Computed values

r2SCAN gives rhombohedral IrMg3O6 (R-3, No. 148) a theoretical density of 5.54 g/cm³, a ΔE vs. competing phases of 27 meV/atom and a cohesive energy per atom of 5.00 eV per atom.

r2SCAN predicts that orthorhombic ErRbSe3Zn (Cmcm, No. 63) has a theoretical density of 5.40 g/cm³ and a ΔE vs. competing phases of -11 meV/atom.

r2SCAN+U predicts that columbite CuNb2O6 has a theoretical density of 5.63 g/cm³ and a ΔE vs. competing phases of -3 meV/atom. Experimentally, CuNb2O6 (phase not stated) has a density of 5.6 g/cm³.

r2SCAN gives monoclinic Al2Ba3P4 (C2/c, No. 15) a theoretical density of 3.89 g/cm³, a ΔE vs. competing phases of 9 meV/atom and a cohesive energy per atom of 4.16 eV per atom. As measured, Al2Ba3P4 (orthorhombic) has a density of 4.042 g/cm³ (200 K, calculated from X-ray cell).

r2SCAN predicts that orthorhombic O3PbSr (Pnma, No. 62) has a theoretical density of 7.71 g/cm³, a ΔE vs. competing phases of -23 meV/atom and a cohesive energy per atom of 4.56 eV per atom. Experimentally, O3PbSr (Pnma) has a density of 7.828 g/cm³ (perovskite, from unit-cell volume).

r2SCAN predicts that NdCoSi (P4/nmm) (no spin) has a theoretical density of 6.56 g/cm³ and a DOS at the Fermi level of 0.131 per eV per atom.

r2SCAN predicts that tetragonal Pt8V (I4/mmm, No. 139) has a theoretical density of 19.85 g/cm³, a ΔE vs. competing phases of -31 meV/atom, a cohesive energy per atom of 5.86 eV per atom and a DOS at the Fermi level of 1.05 per eV per atom.

r2SCAN predicts that tetragonal GdRuSb2 (P4/nmm, No. 129) has a theoretical density of 8.90 g/cm³, a ΔE vs. competing phases of 71 meV/atom, a cohesive energy per atom of 4.55 eV per atom and a DOS at the Fermi level of 0.35 per eV per atom.